Computed values

Q: What does DD-r²SCAN give for an iridium-for-zirconium substitution (Ir_Zr) in m-zirconia (most favourable atomic arrangement for each defect charge) (remark: the supercell may bias an open shell's anisotropy; not checked against measurements)?
A: The P_min (q = 0), lowest principal value of the elastic dipole tensor P_ij (P > 0 for expansion) is -10.0 eV, the middle principal value of the elastic dipole tensor P_ij at q = 0 (positive = expands the crystal) is -1.3 eV and the P_1 in the 0 charge state (elastic dipole principal values ordered P_1 ≥ P_2 ≥ P_3, positive for dilatation of the crystal) is 1.9 eV.

Task: estimate the DFT-HSE06 result for a titanium-for-gallium substitution next to a gallium vacancy (Ti_Ga–V_Ga) in zinc blende gallium arsenide [F-43m, #216] (minimum-energy geometry along the jump path) (remark: a rival form or path lies close; the same calculation in r2SCAN missed its lab check).
Answer: algebraically smallest eigenvalue of P_ij, the elastic dipole tensor, in the -2 charge state with E_F at the valence-band edge (positive if the crystal expands) -5.9 eV, elastic dipole P_mid (intermediate eigenvalue, positive for outward expansion of the crystal), charge -2, E_F = VBM -4.2 eV and P_1 in the -2 charge state for E_F = E_v (elastic dipole principal values ordered P_1 ≥ P_2 ≥ P_3, positive for dilatation of the crystal) -3.4 eV

Q: What does DD-r²SCAN give for the carbon interstitial (Cᵢ) in diamond cubic silicon [Fd-3m, #227] (most favourable atomic arrangement for each defect charge)?
A: The algebraically smallest eigenvalue of P_ij, the elastic dipole tensor, in the -1 charge state with E_F at the valence-band edge (positive if the crystal expands) is -6.4 eV, the elastic dipole P_mid (intermediate eigenvalue, positive for outward expansion of the crystal), charge -1, E_F = VBM is 2.6 eV and the P_1 in the -1 charge state for E_F = E_v (elastic dipole principal values ordered P_1 ≥ P_2 ≥ P_3, positive for dilatation of the crystal) is 15.3 eV.

Task: estimate the DFT-HSE06 result for a nitrogen-for-oxygen substitution next to a nitrogen-for-oxygen substitution (N_O–N_O) in β-gallium oxide (most favourable atomic arrangement for each defect charge) (remark: not checked against measurements).
Answer: P_min (q = 0), lowest principal value of the elastic dipole tensor P_ij (P > 0 for expansion) -8.5 eV, middle principal value of the elastic dipole tensor P_ij at q = 0 (positive = expands the crystal) 6.1 eV and P_1 in the 0 charge state (elastic dipole principal values ordered P_1 ≥ P_2 ≥ P_3, positive for dilatation of the crystal) 7.6 eV

Q: What does DD-r²SCAN give for N on O's site next to a vacancy of O in HfO2 [Pca21] (in its lowest form at each charge) (remark: not checked against measurements)?
A: The algebraically smallest eigenvalue of P_ij, the elastic dipole tensor, in the +1 charge state with E_F at the valence-band edge (positive if the crystal expands) is -5.2 eV, the elastic dipole P_mid (intermediate eigenvalue, positive for outward expansion of the crystal), charge +1, E_F = VBM is 3.5 eV and the P_1 in the +1 charge state for E_F = E_v (elastic dipole principal values ordered P_1 ≥ P_2 ≥ P_3, positive for dilatation of the crystal) is 7.7 eV.

Task: estimate the DFT-HSE06 result for the nickel interstitial (Niᵢ) in α-alumina [R-3c, #167] (minimum-energy geometry along the jump path) (remark: not checked against measurements).
Answer: P_min (q = 0), lowest principal value of the elastic dipole tensor P_ij (P > 0 for expansion) 15.8 eV, middle principal value of the elastic dipole tensor P_ij at q = 0 (positive = expands the crystal) 17.8 eV and P_1 in the 0 charge state (elastic dipole principal values ordered P_1 ≥ P_2 ≥ P_3, positive for dilatation of the crystal) 23.7 eV

Task: estimate the DFT-r2SCAN result for a calcium vacancy next to a fluorine vacancy (V_Ca–V_F) in calcium fluoride (CaF₂) [Fm-3m, #225] (most favourable atomic arrangement for each defect charge) (remark: not checked against measurements).
Answer: algebraically smallest eigenvalue of P_ij, the elastic dipole tensor, in the -1 charge state with E_F at the valence-band edge (positive if the crystal expands) 3.9 eV, elastic dipole P_mid (intermediate eigenvalue, positive for outward expansion of the crystal), charge -1, E_F = VBM 5.7 eV and P_1 in the -1 charge state for E_F = E_v (elastic dipole principal values ordered P_1 ≥ P_2 ≥ P_3, positive for dilatation of the crystal) 5.7 eV

Q: What does DFT-r2SCAN give for a fluorine-for-carbon substitution next to a phosphorus-for-carbon substitution (F_C–P_C) in 4H-silicon carbide [P6₃mc, #186] (most favourable atomic arrangement for each defect charge) (remark: not checked against measurements)?
A: The algebraically smallest eigenvalue of P_ij, the elastic dipole tensor, in the +1 charge state with E_F at the valence-band edge (positive if the crystal expands) is 6.4 eV, the elastic dipole P_mid (intermediate eigenvalue, positive for outward expansion of the crystal), charge +1, E_F = VBM is 26.4 eV and the P_1 in the +1 charge state for E_F = E_v (elastic dipole principal values ordered P_1 ≥ P_2 ≥ P_3, positive for dilatation of the crystal) is 39.5 eV.

Q: What does DD-r²SCAN give for interstitial O in wurtzite GaN [P63mc] (in its lowest form at each charge) (remark: the same atoms are lower as another defect; not checked against measurements)?
A: The algebraically smallest eigenvalue of P_ij, the elastic dipole tensor, in the +1 charge state with E_F at the valence-band edge (positive if the crystal expands) is 11.6 eV, the elastic dipole P_mid (intermediate eigenvalue, positive for outward expansion of the crystal), charge +1, E_F = VBM is 13.3 eV and the P_1 in the +1 charge state for E_F = E_v (elastic dipole principal values ordered P_1 ≥ P_2 ≥ P_3, positive for dilatation of the crystal) is 22.2 eV.

Task: estimate the DFT-HSE06 result for a boron-for-silicon substitution (B_Si) in alpha-quartz silica [P3₂21, #154] (most favourable atomic arrangement for each defect charge) (remark: the supercell may bias an open shell's anisotropy; not checked against measurements).
Answer: P_min (q = 0), lowest principal value of the elastic dipole tensor P_ij (P > 0 for expansion) -3.7 eV, middle principal value of the elastic dipole tensor P_ij at q = 0 (positive = expands the crystal) -2.6 eV and P_1 in the 0 charge state (elastic dipole principal values ordered P_1 ≥ P_2 ≥ P_3, positive for dilatation of the crystal) 2.7 eV

Task: estimate the HSEsol result for nitrogen on a lattice site next to a lattice vacancy (N_C–V_C) in carbon (C) [Fd-3m, #227] (most favourable atomic arrangement for each defect charge).
Answer: algebraically smallest eigenvalue of P_ij, the elastic dipole tensor, in the -1 charge state with E_F at the valence-band edge (positive if the crystal expands) -4.8 eV, elastic dipole P_mid (intermediate eigenvalue, positive for outward expansion of the crystal), charge -1, E_F = VBM -4.8 eV and P_1 in the -1 charge state for E_F = E_v (elastic dipole principal values ordered P_1 ≥ P_2 ≥ P_3, positive for dilatation of the crystal) 8.1 eV

Q: What does DD-r²SCAN give for an arsenic-for-aluminum substitution (As_Al) in wurtzite aluminum nitride (most favourable atomic arrangement for each defect charge) (remark: not checked against measurements)?
A: The P_min (q = 0), lowest principal value of the elastic dipole tensor P_ij (P > 0 for expansion) is 5.1 eV, the middle principal value of the elastic dipole tensor P_ij at q = 0 (positive = expands the crystal) is 5.1 eV and the P_1 in the 0 charge state (elastic dipole principal values ordered P_1 ≥ P_2 ≥ P_3, positive for dilatation of the crystal) is 17.5 eV.

Task: estimate the DFT-PBEsol result for a molybdenum-for-copper substitution (Mo_Cu) in C16 copper dialuminide (remark: not checked against measurements).
Answer: algebraically smallest eigenvalue of P_ij, the elastic dipole tensor (positive if the crystal expands) 5.5 eV, middle principal value of the elastic dipole tensor P_ij (positive = expands the crystal) 6.3 eV and maximum eigenvalue of the elastic dipole tensor P_ij (positive = expansive) 6.3 eV

Q: What does DD-r²SCAN give for N on O's site in MgO [Fm-3m] (in its lowest form at each charge) (remark: the supercell may bias an open shell's anisotropy; not checked against measurements)?
A: The algebraically smallest eigenvalue of P_ij, the elastic dipole tensor, in the +1 charge state with E_F at the valence-band edge (positive if the crystal expands) is 2.7 eV, the elastic dipole P_mid (intermediate eigenvalue, positive for outward expansion of the crystal), charge +1, E_F = VBM is 2.7 eV and the P_1 in the +1 charge state for E_F = E_v (elastic dipole principal values ordered P_1 ≥ P_2 ≥ P_3, positive for dilatation of the crystal) is 9.9 eV.

Q: What does DFT-HSE06 give for the arsenic interstitial (Asᵢ) in cubic yttrium oxide (minimum-energy geometry along the jump path) (remark: a rival form or path lies close; not checked against measurements)?
A: The algebraically smallest eigenvalue of P_ij, the elastic dipole tensor, in the -1 charge state with E_F at the valence-band edge (positive if the crystal expands) is 20.0 eV, the elastic dipole P_mid (intermediate eigenvalue, positive for outward expansion of the crystal), charge -1, E_F = VBM is 23.2 eV and the P_1 in the -1 charge state for E_F = E_v (elastic dipole principal values ordered P_1 ≥ P_2 ≥ P_3, positive for dilatation of the crystal) is 28.8 eV.

Task: estimate the DFT-HSE06 result for a silicon-on-nitrogen antisite next to the oxygen interstitial (Si_N–Oᵢ) in β-silicon nitride (most favourable atomic arrangement for each defect charge) (remark: not checked against measurements).
Answer: algebraically smallest eigenvalue of P_ij, the elastic dipole tensor, in the -1 charge state with E_F at the valence-band edge (positive if the crystal expands) 20.3 eV, elastic dipole P_mid (intermediate eigenvalue, positive for outward expansion of the crystal), charge -1, E_F = VBM 23.1 eV and P_1 in the -1 charge state for E_F = E_v (elastic dipole principal values ordered P_1 ≥ P_2 ≥ P_3, positive for dilatation of the crystal) 34.7 eV